Computed values

Crystal, Symmetry, System, Functional, Remark, Surface energy γ [J/m^2]
rhombohedral Ga2S3, #166, (01-15) face, r²SCAN+rVV10, perhaps lowered by a distortion, 0.34
monoclinic Li3NiIr5Zn, #8, "(101) face, no spin", DFT-PBEsol, -, 1.91
TiOSe, I4/m, (100) surface, r²SCAN+rVV10, -, 0.48
Cs2Rb3KTa2O8, P1, (100) surface, DFT (r2SCAN), -, 0.30